Simulation summary

PW6B95-D3(BJ)//ωB97X-D3(BJ) run on gas-phase oxidative addition Rh(MeCp) + HBr → RhH(MeCp)Br (remark: the same calculation in ωB97M-V missed its lab check on transition metals' reaction enthalpies) finished: reaction enthalpy at 298 K = -215.2 kJ/mol
PW6B95-D3(BJ)//ωB97X-D3(BJ) run on gas-phase reaction MoCp2 + Si(OH)(NH2)3 → MoH(OSi(NH2)3)Cp2, second reactant: a molecular model of a silanol on nitride; surface modeled: silicon nitride (remark: not checked against measurements) finished: reaction enthalpy at 298 K = -98.2 kJ/mol